formula & system & method & remark & result \\
\hline
BP (F-43m) with 3.12% of the B atoms replaced by C (1.3×10²¹ cm⁻³) & periodic array of neutral dopants, at the undoped r2SCAN lattice, no spin-orbit coupling & HSE06 on r2SCAN geometries & this method missed its lab check & m*$_e$,opt of the undoped host in the RBA at matched carrier density 0.410 m0; unscreened ħω_p (undoped host, rigid bands, same electron concentration) 2.12 eV \\
GaP (F-43m) with Si on 1.56% of the P sites (3.9×10²⁰ cm⁻³) & periodic array of neutral dopants, at the undoped r2SCAN lattice, no spin-orbit coupling & LAK on r2SCAN geometries & the same calculation in HSE06 missed its lab check & optical hole mass with E$_F$ shifted rigidly in the undoped host bands to give the same hole count 0.473 m0; unscreened ħω_p (undoped host, rigid bands, same hole concentration) 1.06 eV \\
HfS$_2$ (P-3m1) with 5.56% of the S sites occupied by Cl (1.7×10²¹ cm⁻³) & bulk layered crystal, periodic array of neutral dopants, at the undoped r2SCAN+rVV10 lattice, no spin-orbit coupling & LAK on r2SCAN+rVV10 geometries & the same calculation in HSE06 missed its lab check & m*$_e$,opt of the undoped host in the RBA at matched carrier density 0.752 m0; unscreened ħω_p (undoped host, rigid bands, same electron concentration) 1.74 eV \\